Calculated properties

We ran DFT (PBEsol) on HfSi3O8 in Immm, #71 and found that its harmonic average of the effective mass of holes over crystal directions is 1.556 m₀.

When LaAlTa2O8 in Cm is calculated with DFT (r2SCAN) (remark: doubtful), the harmonic average of the effective mass of holes over crystal directions is 2.858 m₀.

When Zr2SnGeO8 in I-42m, #121 is calculated with DFT (r2SCAN), the harmonic average of the effective mass of holes over crystal directions is 2.072 m₀, the VRH shear modulus G is 74.96 GPa, the E_Hill is 201.6 GPa, the elastic constant C11 is 397.8 GPa, the elastic constant C12 is 168.0 GPa and the elastic constant C13 is 127.9 GPa.

We ran PBE+D3(BJ) on an atomically thin sheet of Sb2Se3 in Pnma, #62 (2L) and found that its harmonic average of the effective mass of holes over crystal directions is 0.803 m₀.

When Sr2HfTiO6 in I4/m is calculated with DFT (LDA) (remark: doubtful), the harmonic average of the effective mass of holes over crystal directions is 1.791 m₀.

We ran PBE+D3(BJ) on Al3GaTe2Se2 in P3m1, #156 and found that its harmonic average of the effective mass of holes over crystal directions is 0.307 m₀, its VRH shear modulus G is 17.36 GPa, its E_Hill is 43.29 GPa, its highest Γ-point phonon frequency of the simulation cell is 440.8 1/cm and its alloy formation enthalpy from the P-6m2 parent compounds Ga2TeSe and Al2TeSe is -15.66 meV per atom.

When BaSr2Ti3O9 in P-3m1, #164 is calculated with DFT (PBE) (remark: doubtful), the harmonic average of the effective mass of holes over crystal directions is 1.188 m₀.

When an atomically thin sheet of 3R-MoSe2 (4L) is calculated with r2SCAN+D3(BJ), the harmonic average of the effective mass of holes over crystal directions is 0.954 m₀.

When BaCaCu4O4 in I-4m2 is calculated with PBE+U, the harmonic average of the effective mass of holes over crystal directions is 2.323 m₀.

We ran rev-vdW-DF2 on Ga2Al2Se5S in Cm and found that its harmonic average of the effective mass of holes over crystal directions is 0.971 m₀.

We ran rev-vdW-DF2 on a sheet of Sn2Ge2SeTe3 in Pm (1 layer) and found that its harmonic average of the effective mass of holes over crystal directions is 0.109 m₀.

When Sn4SiGe3O16 in Pmm2, #25 is calculated with DFT (PBE), the harmonic average of the effective mass of holes over crystal directions is 1.482 m₀ and the alloy formation enthalpy from the I41md parent compounds SnGeO4 and SnSiO4 is 4.180 meV per atom.

When zinc-blende InP in F-43m, #216 is calculated with GLLB-SC, the harmonic average of the effective mass of holes over crystal directions is 0.181 m₀. Experimentally, it has a hole mass of 0.4 m_e (averaged).

When an atomically thin sheet of HfZrS2Se2 in P2/m, #10 (1L) is calculated with DFT (LDA), the harmonic average of the effective mass of holes over crystal directions is 0.177 m₀.

We ran DFT (PBEsol) on HfTiS4 in P2/m, #10 (remark: doubtful: the gap is so narrow that the bands may be inverted) and found that its harmonic average of the effective mass of holes over crystal directions is 0.618 m₀.

When WMoSe4 in Cc, #9 is calculated with PBE+D3(BJ), the harmonic average of the effective mass of holes over crystal directions is 0.869 m₀.

When Cu2GaAlO4 in Pnnm, #58 is calculated with DFT (r2SCAN) (remark: doubtful), the harmonic average of the effective mass of holes over crystal directions is 4.624 m₀.

When a sheet of BiSbTe3 in C2/m (2 layers) is calculated with PBEsol+D3, the harmonic average of the effective mass of holes over crystal directions is 0.209 m₀.

When BiSbSTe2 in Cm, #8 is calculated with DFT (r2SCAN), the harmonic average of the effective mass of holes over crystal directions is 0.512 m₀.

When a sheet of In4Se3S in Cm (1 layer) is calculated with r2SCAN+D3(BJ) (remark: doubtful), the harmonic average of the effective mass of holes over crystal directions is 4.819 m₀.

We ran AM05 on Cd3ZnTe2Se2 in Amm2 and found that its harmonic average of the effective mass of holes over crystal directions is 0.161 m₀ and its alloy formation enthalpy from the Amm2 parent compounds Cd3ZnTe4 and Cd3ZnSe4 is 17.27 meV per atom.

When Be4Te3Se in P-43m, #215 is calculated with GLLB-SC, the harmonic average of the effective mass of holes over crystal directions is 0.312 m₀.

We ran r2SCAN+D3(BJ) on a sheet of delta-GaSe in P63mc (1 layer) and found that its harmonic average of the effective mass of holes over crystal directions is 2.932 m₀.

When Mo3SSe3Te2 in Cm, #8 is calculated with PBE+D3(BJ), the harmonic average of the effective mass of holes over crystal directions is 1.156 m₀.